crystal; space group; system; functional; result
PdNiGeSi; P21/m; (010) face, 5.1 Å film; r2SCAN meta-GGA; work function Φ 4.5 eV
Ni6AlSb; Pmm2; -; SCAN; near-Fermi-level density of states (DOS, window half-width ≈ 0.4 eV) 0.745 states/eV per atom